Cu3Ta7O19 in P63/m, no. 176, electron carriers; r²SCAN + spin-orbit coupling; S (900 K, doping 1e+18 cm⁻³) -680 uV/K; S (900 K, doping 1e+19 cm⁻³) -487 uV/K; S (900 K, doping 1e+20 cm⁻³) -289 uV/K; S (900 K, doping 1e+21 cm⁻³) -95 uV/K
KPrPdO3 in C2/m, no. 12, electron carriers; r²SCAN + spin-orbit coupling (remark: The undoped crystal's own electrons and holes change the coefficient by 10 μV/K or more up to 10¹⁸ per cm³ at 600 K and up to 10¹⁹ at 900 K, and the second set's often at heavier doping and lower temperature too. Those values hang on the gap, and on giving electrons and holes the same relaxation time. r2SCAN usually makes a gap too narrow. In the DFT code and without spin-orbit coupling, HSE06 gives these bands a gap of 2.33 eV); S (900 K, doping 1e+18 cm⁻³) -406 uV/K; S (900 K, doping 1e+19 cm⁻³) -459 uV/K; S (900 K, doping 1e+20 cm⁻³) -313 uV/K; S (900 K, doping 1e+21 cm⁻³) -122 uV/K
LiBaB3S6 in Cc, no. 9, electron carriers; r²SCAN + spin-orbit coupling; S (900 K, doping 1e+18 cm⁻³) -744 uV/K; S (900 K, doping 1e+19 cm⁻³) -546 uV/K; S (900 K, doping 1e+20 cm⁻³) -347 uV/K; S (900 K, doping 1e+21 cm⁻³) -145 uV/K
NaCuZrS3 in Cmcm, no. 63, electron carriers; r²SCAN + spin-orbit coupling (remark: The undoped crystal's own electrons and holes change the coefficient by 10 μV/K or more up to 10¹⁸ per cm³ at 600 K and up to 10¹⁹ at 900 K, and the second set's often at heavier doping and lower temperature too. Those values hang on the gap, and on giving electrons and holes the same relaxation time. r2SCAN usually makes a gap too narrow. HSE06 gives these bands a gap of 1.40 eV); S (900 K, doping 1e+18 cm⁻³) -127 uV/K; S (900 K, doping 1e+19 cm⁻³) -475 uV/K; S (900 K, doping 1e+20 cm⁻³) -333 uV/K; S (900 K, doping 1e+21 cm⁻³) -135 uV/K
InTe in R3m, no. 160, electron carriers; HSE06 + spin-orbit coupling; S (900 K, doping 1e+18 cm⁻³) -570 uV/K; S (900 K, doping 1e+19 cm⁻³) -397 uV/K; S (900 K, doping 1e+20 cm⁻³) -212 uV/K; S (900 K, doping 1e+21 cm⁻³) -84 uV/K
X2-Sc2SiO5, electron carriers; r²SCAN + spin-orbit coupling; S (900 K, doping 1e+18 cm⁻³) -771 uV/K; S (900 K, doping 1e+19 cm⁻³) -573 uV/K; S (900 K, doping 1e+20 cm⁻³) -374 uV/K; S (900 K, doping 1e+21 cm⁻³) -176 uV/K
Ca2V2O7 in C2/m, holes; HSE06 + spin-orbit coupling; S (900 K, doping 1e+18 cm⁻³) 859 uV/K; S (900 K, doping 1e+19 cm⁻³) 661 uV/K; S (900 K, doping 1e+20 cm⁻³) 463 uV/K; S (900 K, doping 1e+21 cm⁻³) 266 uV/K
kesterite Ag2ZnGeS4 in I-4, electrons; HSE06 + spin-orbit coupling; S (900 K, doping 1e+18 cm⁻³) -438 uV/K; S (900 K, doping 1e+19 cm⁻³) -246 uV/K; S (900 K, doping 1e+20 cm⁻³) -95 uV/K
SrAs2O6 in P-31m, no. 162, electron carriers; r²SCAN + spin-orbit coupling; S (900 K, doping 1e+18 cm⁻³) -544 uV/K; S (900 K, doping 1e+19 cm⁻³) -347 uV/K; S (900 K, doping 1e+20 cm⁻³) -164 uV/K
beta-CaB4O7, hole-type charge carriers; HSE06 + spin-orbit coupling; S (900 K, doping 1e+18 cm⁻³) 828 uV/K; S (900 K, doping 1e+19 cm⁻³) 629 uV/K; S (900 K, doping 1e+20 cm⁻³) 431 uV/K; S (900 K, doping 1e+21 cm⁻³) 234 uV/K
Cs3AlGe2O7 in C2/c, no. 15, hole-type charge carriers; HSE06 + spin-orbit coupling (remark: The holes are so heavy that they may hop rather than move in bands, which the calculation assumes); S (900 K, doping 1e+18 cm⁻³) 848 uV/K; S (900 K, doping 1e+19 cm⁻³) 650 uV/K; S (900 K, doping 1e+20 cm⁻³) 452 uV/K; S (900 K, doping 1e+21 cm⁻³) 253 uV/K
Ga2Se5 in C2/m, no. 12, electron carriers; HSE06 + spin-orbit coupling; S (900 K, doping 1e+18 cm⁻³) -575 uV/K; S (900 K, doping 1e+19 cm⁻³) -379 uV/K; S (900 K, doping 1e+20 cm⁻³) -200 uV/K; S (900 K, doping 1e+21 cm⁻³) -67 uV/K
BaAl2Ti2O8 in P-3, no. 147, electron carriers; r²SCAN + spin-orbit coupling (remark: The electrons are so heavy that they may hop rather than move in bands, which the calculation assumes); S (900 K, doping 1e+18 cm⁻³) -883 uV/K; S (900 K, doping 1e+19 cm⁻³) -684 uV/K; S (900 K, doping 1e+20 cm⁻³) -486 uV/K; S (900 K, doping 1e+21 cm⁻³) -286 uV/K
Sr3MoO6 in C2/m, electrons; r²SCAN + spin-orbit coupling; S (900 K, doping 1e+18 cm⁻³) -747 uV/K; S (900 K, doping 1e+19 cm⁻³) -549 uV/K; S (900 K, doping 1e+20 cm⁻³) -353 uV/K; S (900 K, doping 1e+21 cm⁻³) -172 uV/K
Ba3MoO6 in R-3, holes; HSE06 + spin-orbit coupling (remark: The holes are so heavy that they may hop rather than move in bands, which the calculation assumes); S (900 K, doping 1e+18 cm⁻³) 877 uV/K; S (900 K, doping 1e+19 cm⁻³) 679 uV/K; S (900 K, doping 1e+20 cm⁻³) 480 uV/K; S (900 K, doping 1e+21 cm⁻³) 283 uV/K
MgAgAs-type TmAuSn, electron carriers; r²SCAN + spin-orbit coupling (remark: The undoped crystal's own electrons and holes change the coefficient by 10 μV/K or more up to 10²⁰ per cm³ at 300 K, up to 10²⁰ at 600 K and up to 10²⁰ at 900 K, and the second set's often at heavier doping and lower temperature too. Those values hang on the overlap, and on giving electrons and holes the same relaxation time. r2SCAN can close a real gap. In the DFT code and without spin-orbit coupling, HSE06 gives these bands a gap of 0.19 eV); S (900 K, doping 1e+18 cm⁻³) -40 uV/K; S (900 K, doping 1e+19 cm⁻³) -45 uV/K; S (900 K, doping 1e+20 cm⁻³) -83 uV/K; S (900 K, doping 1e+21 cm⁻³) -94 uV/K
KHgAs in P63/mmc, no. 194, electron carriers; r²SCAN + spin-orbit coupling (remark: The undoped crystal's own electrons and holes change the coefficient by 10 μV/K or more up to 10¹⁹ per cm³ at 300 K, up to 10¹⁹ at 600 K and up to 10²⁰ at 900 K, and the second set's often at heavier doping and lower temperature too. Those values hang on the gap, and on giving electrons and holes the same relaxation time. r2SCAN usually makes a gap too narrow. HSE06 gives these bands a gap of 0.18 eV); S (900 K, doping 1e+18 cm⁻³) -76 uV/K; S (900 K, doping 1e+19 cm⁻³) -83 uV/K; S (900 K, doping 1e+20 cm⁻³) -102 uV/K
1:2 ordered perovskite Ba3MgTa2O9, hole-type charge carriers; HSE06 + spin-orbit coupling; S (900 K, doping 1e+18 cm⁻³) 838 uV/K; S (900 K, doping 1e+19 cm⁻³) 639 uV/K; S (900 K, doping 1e+20 cm⁻³) 441 uV/K; S (900 K, doping 1e+21 cm⁻³) 243 uV/K
cubic NiP2 in Pa-3, electrons; r²SCAN + spin-orbit coupling (remark: The undoped crystal's own electrons and holes change the coefficient by 10 μV/K or more up to 10²⁰ per cm³ at 300 K, up to 10²¹ at 600 K and up to 10²¹ at 900 K, and the second set's often at heavier doping and lower temperature too. Those values, of which some even have their sign reversed, hang on the overlap, and on giving electrons and holes the same relaxation time. r2SCAN can close a real gap. HSE06 gives these bands no gap); S (900 K, doping 1e+18 cm⁻³) 101 uV/K; S (900 K, doping 1e+19 cm⁻³) 99 uV/K; S (900 K, doping 1e+20 cm⁻³) 83 uV/K; S (900 K, doping 1e+21 cm⁻³) -80 uV/K
BiMg2InO6 in R3, holes; HSE06 + spin-orbit coupling; S (900 K, doping 1e+18 cm⁻³) 882 uV/K; S (900 K, doping 1e+19 cm⁻³) 684 uV/K; S (900 K, doping 1e+20 cm⁻³) 486 uV/K; S (900 K, doping 1e+21 cm⁻³) 288 uV/K
BaMg2(AsO4)2 in R-3, no. 148, electron carriers; HSE06 + spin-orbit coupling; S (900 K, doping 1e+18 cm⁻³) -530 uV/K; S (900 K, doping 1e+19 cm⁻³) -334 uV/K; S (900 K, doping 1e+20 cm⁻³) -153 uV/K
Cu2SiSe3 in Cc, no. 9, hole-type charge carriers; HSE06 + spin-orbit coupling; S (900 K, doping 1e+18 cm⁻³) 698 uV/K; S (900 K, doping 1e+19 cm⁻³) 500 uV/K; S (900 K, doping 1e+20 cm⁻³) 308 uV/K; S (900 K, doping 1e+21 cm⁻³) 139 uV/K
AlVO4 in I-4, holes; r²SCAN + spin-orbit coupling; S (900 K, doping 1e+18 cm⁻³) 863 uV/K; S (900 K, doping 1e+19 cm⁻³) 664 uV/K; S (900 K, doping 1e+20 cm⁻³) 466 uV/K; S (900 K, doping 1e+21 cm⁻³) 267 uV/K
Cs3OCl in Pnma, no. 62, hole-type charge carriers; r²SCAN + spin-orbit coupling (remark: The holes are so heavy that they may hop rather than move in bands, which the calculation assumes); S (900 K, doping 1e+18 cm⁻³) 876 uV/K; S (900 K, doping 1e+19 cm⁻³) 678 uV/K; S (900 K, doping 1e+20 cm⁻³) 479 uV/K; S (900 K, doping 1e+21 cm⁻³) 282 uV/K
BaSrAs6 in Cm, no. 8, hole-type charge carriers; r²SCAN + spin-orbit coupling (remark: The undoped crystal's own electrons and holes change the coefficient by 10 μV/K or more up to 10²⁰ per cm³ at 300 K, up to 10²⁰ at 600 K and up to 10²⁰ at 900 K, and the second set's often at heavier doping and lower temperature too. Those values, of which some even have their sign reversed, hang on the overlap, and on giving electrons and holes the same relaxation time. r2SCAN can close a real gap. HSE06 gives these bands a gap of 0.03 eV); S (900 K, doping 1e+18 cm⁻³) -11 uV/K; S (900 K, doping 1e+19 cm⁻³) -8 uV/K; S (900 K, doping 1e+20 cm⁻³) 14 uV/K; S (900 K, doping 1e+21 cm⁻³) 32 uV/K
Sr3(AsO4)2 in R-3m, electrons; r²SCAN + spin-orbit coupling; S (900 K, doping 1e+18 cm⁻³) -528 uV/K; S (900 K, doping 1e+19 cm⁻³) -331 uV/K; S (900 K, doping 1e+20 cm⁻³) -151 uV/K
GeAs4Se8 in F-43m, no. 216, hole-type charge carriers; HSE06 + spin-orbit coupling; S (900 K, doping 1e+18 cm⁻³) 141 uV/K; S (900 K, doping 1e+19 cm⁻³) 506 uV/K; S (900 K, doping 1e+20 cm⁻³) 325 uV/K; S (900 K, doping 1e+21 cm⁻³) 140 uV/K
BiGaO3 in P4mm, no. 99, electron carriers; HSE06 + spin-orbit coupling; S (900 K, doping 1e+18 cm⁻³) -516 uV/K; S (900 K, doping 1e+19 cm⁻³) -320 uV/K; S (900 K, doping 1e+20 cm⁻³) -142 uV/K
Sb2AsS2 in C2/m, no. 12, electron carriers; HSE06 + spin-orbit coupling; S (900 K, doping 1e+18 cm⁻³) -302 uV/K; S (900 K, doping 1e+19 cm⁻³) -360 uV/K; S (900 K, doping 1e+20 cm⁻³) -195 uV/K; S (900 K, doping 1e+21 cm⁻³) -95 uV/K
ZnC4N2H4I2 in P21/m, no. 11, hole-type charge carriers; r²SCAN + spin-orbit coupling; S (900 K, doping 1e+18 cm⁻³) 770 uV/K; S (900 K, doping 1e+19 cm⁻³) 572 uV/K; S (900 K, doping 1e+20 cm⁻³) 374 uV/K; S (900 K, doping 1e+21 cm⁻³) 172 uV/K
Y2SeS2 in Immm, no. 71, hole-type charge carriers; r²SCAN + spin-orbit coupling; S (900 K, doping 1e+18 cm⁻³) 735 uV/K; S (900 K, doping 1e+19 cm⁻³) 537 uV/K; S (900 K, doping 1e+20 cm⁻³) 342 uV/K; S (900 K, doping 1e+21 cm⁻³) 166 uV/K
ZnInPS in R3m, no. 160, hole-type charge carriers; r²SCAN + spin-orbit coupling; S (900 K, doping 1e+18 cm⁻³) 660 uV/K; S (900 K, doping 1e+19 cm⁻³) 464 uV/K; S (900 K, doping 1e+20 cm⁻³) 271 uV/K; S (900 K, doping 1e+21 cm⁻³) 103 uV/K